HSE predicts that In5GaP6 (P1, #1) has a calculated maximum bandgap in the neighbourhood of the Fermi energy of 1.509 eV and a calculated energy separation between the highest filled and lowest empty states of 1.509 eV.

r²SCAN predicts that Ga on the Cd site (Ga_Cd) (site 1 of 2) in Cd3ZnTe4 (I-42m, #121) (substituted fraction x = 1/12) has a calculated maximum bandgap in the neighbourhood of the Fermi energy of 0.809 eV and a calculated energy separation between the highest filled and lowest empty states of 0.000 eV.